r2SCAN ΔSCF on r2SCAN+rVV10 geometries predicts that a surface O atom (bonded to H and Si, and to Al of the adsorbate; donating an H bond to O; 0.1 Å below the adsorbate-free surface's top heavy atom) beside intact adsorbed AlMe2Cl on α-cristobalite SiO2(101) with 4.9 Q³ silanols/nm² (coverage 0.61 × 10¹⁴ cm⁻²) (remark: its lab check passed, but had no case like this) has a BE(O 1s) relative to E_vac of the surface prior to adsorption (single-line experimental calibration) of 539.62 eV, an E_B(O 1s) − E_B(substrate O 1s) of 1.65 eV, an initial-state O 1s chemical shift referenced to the substrate signal of 1.44 eV and a relaxation contribution to the O 1s chemical shift with respect to the substrate peak of 0.21 eV.